First-principles data

[r²SCAN+rVV10] barium and tungsten co-doped Hf0.5Zr0.5O2, monoclinic P21/c polymorph, 6.25% and 6.25% of cation sites respectively, stress-free, one quasi-random Hf14Zr14Ba2W2O64 cell: effective coordination number of Ba = 6.6, mean bond length of Ba = 2.511 Å, effective coordination number of Hf = 6.2, mean bond length of Hf = 2.108 Å, effective coordination number of Zr = 6.3, mean bond length of Zr = 2.134 Å
[r²SCAN+rVV10] barium-doped Hf0.5Zr0.5O2, antipolar orthorhombic phase (Pbca), 3.12% of cation sites doped, 1.56% of oxygen sites vacant as compensation, clamped to the polar phase's (111) plane at -1% biaxial strain, in its own lowest orientation, one quasi-random Zr16Hf15BaO63 cell: effective coordination number of Ba = 7.2, mean bond length of Ba = 2.614 Å, effective coordination number of Hf = 6.7, mean bond length of Hf = 2.124 Å, effective coordination number of Zr = 6.7, mean bond length of Zr = 2.142 Å
[r²SCAN+rVV10] Ba/W co-doped orthorhombic Pbcn HfO2 with 3.12% Ba and 3.12% W on the cation sites, stress-free, one quasi-random Hf30BaWO64 cell: effective coordination number of Ba = 6.8, mean bond length of Ba = 2.537 Å, effective coordination number of Hf = 5.8, mean bond length of Hf = 2.082 Å, effective coordination number of W = 5.5, mean bond length of W = 1.913 Å